First-principles data

B_Ge in C3GeSi4 (P-43m) (1 in 4) was studied in GGA-PBEsol (remark: doubtful), where its density of states within about 0.4 eV of the Fermi energy equals 0.181 states/eV per atom.
V_Cr (q = 0) (next to 1 C) in CCr2NNb2 (P21/m) (24-atom cell) was studied in r²SCAN, where its density of states within about 0.4 eV of the Fermi energy equals 0.450 states/eV per atom.
Within GFN1-xTB (tight binding), W_Ti in NiAs-type titanium monosulfide (1 in 18) is found to have a density of states within about 0.4 eV of the Fermi energy of 2.731 states/eV per atom.
niobium nitride (P-62m) was studied in RPBE (remark: doubtful), where its density of states within about 0.4 eV of the Fermi energy equals 0.147 states/eV per atom.
Within r²SCAN, Pt6Si3Ge (C2/m) is found to have a density of states within about 0.4 eV of the Fermi energy of 0.342 states/eV per atom.
Within GGA-PBEsol, marcasite-type nickel diantimonide is found to have a density of states within about 0.4 eV of the Fermi energy of 0.432 states/eV per atom.
Fe_i (q = 0) in FeLaSi (P4/nmm) (24-atom cell) was studied in GGA-PBEsol, where its density of states within about 0.4 eV of the Fermi energy equals 0.887 states/eV per atom.
The (001) surface of β-tin Si (I41/amd) (4.0 Å film) was studied in r²SCAN, where its density of states within about 0.4 eV of the Fermi energy equals 0.418 states/eV per atom.
AgAu (P4/mmm) was studied in GGA-PBEsol, where its density of states within about 0.4 eV of the Fermi energy equals 0.262 states/eV per atom, its modulus of rigidity (Hill average) equals 35.03 GPa, its Hill Young's modulus EH equals 97.37 GPa and its ΔH_mix from the Fm-3m end members Ag and Au equals -62.97 meV per atom.
Within GGA-PBEsol, I substituting for S (site 3 of 3) in Pd4Se3S5 (R3) (10% I) is found to have a density of states within about 0.4 eV of the Fermi energy of 0.557 states/eV per atom.
A two-dimensional (2D) nanosheet of GeSe2SnTe2 was studied in GGA-PBEsol, where its density of states within about 0.4 eV of the Fermi energy equals 0.418 states/eV per atom and its enthalpy of mixing from the two-dimensional end members SnGeSe4 and SnGeTe4 of the same structure type equals 31.41 meV per atom.
Ni_i (q = 0) in NiPt3Si4 (Pm) (32-atom cell) was studied in r²SCAN, where its density of states within about 0.4 eV of the Fermi energy equals 0.256 states/eV per atom.
Within PBE+D3(BJ), AsRe2S7Sn2 (Cm) (far pair) is found to have a density of states within about 0.4 eV of the Fermi energy of 0.281 states/eV per atom.
A neutral P-on-Ta antisite (site 1 of 3) in TaNbP2 (Cm) (36-atom cell) was studied in GGA-PBEsol, where its density of states within about 0.4 eV of the Fermi energy equals 0.332 states/eV per atom.
Within GGA-PBEsol, V_Ni (q = 0) in CoNiPt2 (P2/m) (32-atom cell) is found to have a density of states within about 0.4 eV of the Fermi energy of 1.298 states/eV per atom, a spin polarization near EF of -44.92 %, a cell spin magnetic moment of 26.25 μB and a largest on-site spin moment of 1.989 μB.
Within r²SCAN, CrN2Nb (P3m1) is found to have a density of states within about 0.4 eV of the Fermi energy of 0.466 states/eV per atom, a spin polarization near EF of 1.06 % and a largest on-site spin moment of 2.232 μB.
RhO2 (P42/mnm) was studied in r²SCAN, where its density of states within about 0.4 eV of the Fermi energy equals 0.566 states/eV per atom.
As_P (next to 2 Mo and 4 Ta) in MoP4Ta2W (Cm) (12.5% As) was studied in r²SCAN, where its density of states within about 0.4 eV of the Fermi energy equals 0.398 states/eV per atom.
Within GGA-PBEsol, Co2Fe3Ni2W (Cmm2) is found to have a density of states within about 0.4 eV of the Fermi energy of 1.030 states/eV per atom, a spin polarization near EF of -4.95 %, a largest on-site spin moment of 2.245 μB and a W2CoNi–Fe2CoNi mixing energy (Pmmm endmembers as reference) of -12.57 meV per atom.
NbTe6V2 (C2/m) was studied in GGA-PBE, where its density of states within about 0.4 eV of the Fermi energy equals 0.534 states/eV per atom.
Ag substituting for Ni in Fe2CoNi2 (I4/mmm) (1 in 10) was studied in r²SCAN, where its density of states within about 0.4 eV of the Fermi energy equals 0.819 states/eV per atom, its spin polarization near EF equals -65.61 %, its cell spin magnetic moment equals 41.91 μB and its largest on-site spin moment equals 2.883 μB.
COY2 (R-3m) was studied in GGA-PBEsol, where its density of states within about 0.4 eV of the Fermi energy equals 0.149 states/eV per atom.
Within r²SCAN, C_B in hexagonal hafnium diboride (1 in 16) is found to have a density of states within about 0.4 eV of the Fermi energy of 0.132 states/eV per atom.
S_Mo (q = 0) (site 2 of 2) in Mo3S8Sn (P-6m2) (36-atom cell) was studied in PBE+D3(BJ), where its density of states within about 0.4 eV of the Fermi energy equals 0.153 states/eV per atom.
V_Cr (q = 0) in CrMoN2 (P63/mmc) (32-atom cell) was studied in DFT-LDA, where its density of states within about 0.4 eV of the Fermi energy equals 0.528 states/eV per atom, its spin polarization near EF equals 5.79 %, its cell spin magnetic moment equals 3.761 μB and its largest on-site spin moment equals 1.087 μB.
Within PW91, CoCuNi (P3m1) is found to have a density of states within about 0.4 eV of the Fermi energy of 1.053 states/eV per atom, a spin polarization near EF of -62.31 % and a largest on-site spin moment of 1.624 μB.
Pt_Ni (next to 8 Ni and 4 Si) in GaNi6Si (P4/mmm) (16.7% Pt) was studied in r²SCAN (remark: doubtful), where its density of states within about 0.4 eV of the Fermi energy equals 0.525 states/eV per atom and its spin polarization near EF equals -43.85 %.
Within GGA-PBE, CoNi2S4 (I41/amd) is found to have a density of states within about 0.4 eV of the Fermi energy of 0.561 states/eV per atom.
Ga substituting for Ir in RuIr2NiSi8 (Cmmm) (1 in 4) was studied in rev-vdW-DF2, where its density of states within about 0.4 eV of the Fermi energy equals 0.292 states/eV per atom.
Al substituting for Sn (next to 4 Ge) in Sn3CGe2 (P3m1) (1 in 12) was studied in r²SCAN, where its density of states within about 0.4 eV of the Fermi energy equals 0.147 states/eV per atom.
Bi substituting for Te (next to 3 Pt) in HfPtSe2Te2 (P3m1) (1 in 8) was studied in optB88-vdW, where its density of states within about 0.4 eV of the Fermi energy equals 0.319 states/eV per atom.
Within r²SCAN, Ga_Sn in kesterite-type CNTSe (1 in 4) is found to have a density of states within about 0.4 eV of the Fermi energy of 0.641 states/eV per atom.